In the lab, AlAs (F-43m) shows a cohesive energy of 3.78 eV per atom (bulk 3D crystal). In the lab, AlAs (zincblende, F-43m) shows a density of 3.76 g/cm³ (calculated from lattice parameter). At the r²SCAN+rVV10 level, WZ aluminum arsenide shows a crystal density of 3.72 g cm⁻³ and an E_coh per atom of 4.00 eV/atom. At the r²SCAN level, Mn7Ir (space group Fm-3m) shows a crystal density of 8.60 g cm⁻³, an energy relative to competing phases of 20 meV atom⁻¹, an E_coh per atom of 3.88 eV/atom and a DOS at the Fermi level of 0.50 per eV per atom. According to r²SCAN, KLaNiN2 (space group C2/m) has a crystal density of 4.44 g cm⁻³, an energy relative to competing phases of 61 meV atom⁻¹, an E_coh per atom of 4.45 eV/atom and a DOS at the Fermi level of 0.39 per eV per atom. According to r²SCAN, Ti6Cr6SnGe5 (space group P-62m) has a crystal density of 6.36 g cm⁻³, an energy relative to competing phases of 88 meV atom⁻¹, an E_coh per atom of 4.34 eV/atom and a DOS at the Fermi level of 0.45 per eV per atom. At the r²SCAN level, ZnHfN (space group Ibam) shows a crystal density of 11.44 g cm⁻³, an energy relative to competing phases of 67 meV atom⁻¹, an E_coh per atom of 5.42 eV/atom and a DOS at the Fermi level of 0.29 per eV per atom. At the r²SCAN+rVV10 level, Cu2HgBe2O6 (space group P1) shows a crystal density of 6.78 g cm⁻³ and an E_coh per atom of 4.44 eV/atom. At the r²SCAN+rVV10 level, Pd2S (space group P-421c) shows a crystal density of 8.15 g cm⁻³, an energy relative to competing phases of 45 meV atom⁻¹, an E_coh per atom of 4.29 eV/atom and a DOS at the Fermi level of 0.27 per eV per atom. According to r²SCAN, Ta4MnC5 (space group R-3m) has a crystal density of 13.07 g cm⁻³, an energy relative to competing phases of 76 meV atom⁻¹, an E_coh per atom of 7.80 eV/atom and a DOS at the Fermi level of 0.34 per eV per atom. According to r²SCAN+U, V2SF4 (space group P4/nmm) has a crystal density of 3.29 g cm⁻³ and an energy relative to competing phases of 152 meV atom⁻¹. At the r²SCAN level, Ta19Ir18Cu3 (space group P4/nmm) shows a crystal density of 18.90 g cm⁻³, an energy relative to competing phases of 22 meV atom⁻¹, an E_coh per atom of 7.85 eV/atom and a DOS at the Fermi level of 0.67 per eV per atom. According to r²SCAN, NaY3Fe4Sn12 (space group Pm-3n) has a crystal density of 7.16 g cm⁻³, an energy relative to competing phases of 122 meV atom⁻¹, an E_coh per atom of 3.76 eV/atom and a DOS at the Fermi level of 0.39 per eV per atom. According to r²SCAN+rVV10, MnGeTe2 (space group Pmn21) has a crystal density of 5.53 g cm⁻³, an energy relative to competing phases of 38 meV atom⁻¹ and an E_coh per atom of 3.41 eV/atom.